Calculated properties

Sr5AgZn4 (space group P4/mmm); r2SCAN meta-GGA; unit cell dimension a: 3.851 Å; cell parameter along the c axis: 19.78 Å; D_calc: 4.570 g/cm3; mean nearest-neighbor separation: 3.362 Å; shortest interatomic contact: 3.358 Å
barium aluminate (space group P6₃22), iron at the aluminum position, dopant: Fe, 25%; HSE06 hybrid DFT; unit cell dimension a: 5.260 Å; cell parameter along the c axis: 8.954 Å; average nearest-neighbor distance at the 4-coordinate dopant site: 1.858 Å; per-atom volume change ΔV/V0: 2.715 %
In₃AsSb₂ (space group P4̄m2), silicon at the indium position (site 3 of 4), 1 out of 12; r2SCAN meta-GGA; unit cell dimension a: 4.538 Å; cell parameter along the c axis: 18.87 Å; average nearest-neighbor distance at the 4-coordinate dopant site: 2.533 Å; per-atom volume change ΔV/V0: -1.693 %
In3GaPAs3 (space group P3m1); r2SCAN meta-GGA; unit cell dimension a: 8.392 Å; cell parameter along the c axis: 13.83 Å
Cu₃Ni₅ (space group R3̄m); r2SCAN meta-GGA; unit cell dimension a: 4.953 Å; cell parameter along the c axis: 12.19 Å
Ru₂Ca₂O₇ (space group I4₁/amd), gadolinium at the calcium position, 1 out of 8; GGA-PBEsol; unit cell dimension a: 7.167 Å; cell parameter along the c axis: 10.13 Å; average nearest-neighbor distance at the 2-coordinate dopant site: 2.173 Å; per-atom volume change ΔV/V0: 0.180 %
B4P3Sb (space group I-42m); HSE06 hybrid DFT; unit cell dimension a: 4.693 Å; cell parameter along the c axis: 9.356 Å; D_calc: 4.157 g/cm3; mean nearest-neighbor separation: 1.994 Å; mean nearest-neighbour (NN) distance of antimony for a coordination number of 4: 2.201 Å
TiAg₂K₂S₄ (space group C222), gallium at the titanium position, 1 out of 4; r2SCAN meta-GGA; unit cell dimension a: 5.964 Å; lattice parameter b: 12.94 Å; cell parameter along the c axis: 5.947 Å; average nearest-neighbor distance at the 4-coordinate dopant site: 2.305 Å; per-atom volume change ΔV/V0: 0.629 %
GaIn₂Ag₃Se₆ (space group C2), lead at the indium position (site 1 of 3), 1 out of 4; r2SCAN meta-GGA; unit cell dimension a: 8.631 Å; lattice parameter b: 11.79 Å; cell parameter along the c axis: 13.68 Å; average nearest-neighbor distance at the 4-coordinate dopant site: 2.821 Å; per-atom volume change ΔV/V0: 1.906 %
Ti2Ag (space group I4/mmm), Ga substituting for Ti, 1 in 18; r2SCAN meta-GGA; unit cell dimension a: 2.915 Å; cell parameter along the c axis: 11.99 Å; average nearest-neighbor distance at the 12-coordinate dopant site: 2.864 Å; per-atom volume change ΔV/V0: -0.586 %
ordered Ga₀.₃₇₅Al₀.₆₂₅P (space group Amm2), tin at the gallium position (site 2 of 2), 1 out of 6; r2SCAN meta-GGA; unit cell dimension a: 3.884 Å; lattice parameter b: 7.827 Å; cell parameter along the c axis: 21.85 Å; average nearest-neighbor distance at the 4-coordinate dopant site: 2.548 Å; per-atom volume change ΔV/V0: 1.507 %
ordered GaP₀.₂As₀.₈ (space group I4̄m2); HSE06 hybrid DFT; unit cell dimension a: 3.990 Å; cell parameter along the c axis: 28.16 Å; D_calc: 5.034 g/cm3; mean nearest-neighbor separation: 2.436 Å; shortest interatomic contact: 2.398 Å
SrCaHf2O6 (space group Imm2), Zr substituting for Hf, 1 in 6; r2SCAN meta-GGA; unit cell dimension a: 5.767 Å; lattice parameter b: 8.051 Å; cell parameter along the c axis: 5.734 Å; average nearest-neighbor distance at the 6-coordinate dopant site: 2.093 Å; per-atom volume change ΔV/V0: 0.296 %
Ba3Sc2NbO9 (space group P-3m1); r2SCAN meta-GGA; unit cell dimension a: 5.851 Å; cell parameter along the c axis: 7.190 Å
FeW₂Ta₃ (space group P4/mmm); r2SCAN meta-GGA; unit cell dimension a: 3.191 Å; cell parameter along the c axis: 9.475 Å
Sn₂Pd₃Ag₃ (space group Pmm2); r2SCAN meta-GGA; unit cell dimension a: 4.659 Å; lattice parameter b: 5.894 Å; cell parameter along the c axis: 5.009 Å; D_calc: 10.63 g/cm3; mean nearest-neighbor separation: 2.861 Å; mean nearest-neighbour (NN) distance of palladium for a coordination number of 12: 2.895 Å